First-principles data

## interstitial O near the interface of Al2O3 on As-terminated In0.5Ga0.5As(001), 0.4 Å into the In0.5Ga0.5As from interface 1, the upper As-terminated (001) face of In0.5Ga0.5As against Al2O3, bonded to 3 Al at charge 0, bonded to 3 Al at charge -2
DFT-HSE06 results
remark: one site in one model; the defect moves or rebonds away from this site; its depth differs with its charge; this method missed its lab check
isotropic As-75 hyperfine coupling of the atom with the most spin (charge state -1): 6.5 MHz